Within r2SCAN, Ca2PdCu3Sn4 (P-4m2) is found to have a g(E_F) of 0.42 per eV per atom.
Within r2SCAN, AlPdBa (Pbcm) is found to have a g(E_F) of 0.44 per eV per atom.
Au₂Hf (I4/mmm) was studied in r2SCAN, where its g(E_F) equals 0.37 per eV per atom.
CuTiMg₁₄ (Amm2) was studied in r2SCAN, where its g(E_F) equals 0.41 per eV per atom.
Within r2SCAN, Pd₂NbTi (P4/mmm) is found to have a g(E_F) of 1.04 per eV per atom.
Within r2SCAN, ZnFe₁₄Cr (Cmmm) is found to have a g(E_F) of 0.53 per eV per atom.
Within r2SCAN, Ga₄BeIr₅ (P4/mmm) is found to have a g(E_F) of 0.15 per eV per atom.
In₄CuIrSr₂ (Amm2) was studied in r2SCAN, where its g(E_F) equals 0.45 per eV per atom.